DFT results

[PBEsol+D3(BJ)] ZnCdSn2O6 in R3 (remark: doubtful: it includes the strain energy of another functional's geometry): formation energy = -1.6 eV per atom
[PET-OMAD-S (machine-learned potential)] HgCdSTe in P3m1 (remark: without LO-TO splitting): highest zone-center phonon = 237 cm⁻¹
[WC] Hf2Ti2CN3 in Pmm2: computed band gap = 0.0 eV
[r²SCAN+rVV10] HfSn2SiO8 in Cmm2, -2.25% uniaxial strain along [010]: hole mass (harmonic mean over directions) = 1.652 m_e
[r2SCAN] Sr2PbTi3O9 in P4/mmm, under 16 GPa: volume = 11 Å³ per atom
[MACE-MPA-0 (machine-learned potential)] Th2Cu in I4/mcm, on the lattice of Th2Au: lowest optical phonon at the zone centre (negative if imaginary) = 33.78 cm⁻¹
[PW91] P2O3 in P-3m1: computed band gap = 0.0 eV
[HSEsol] Sn4SSe2Te in Pmm2 (remark: doubtful: the step to a band edge, which was taken from another method's bands, may not hold here): computed band gap = 0.0 eV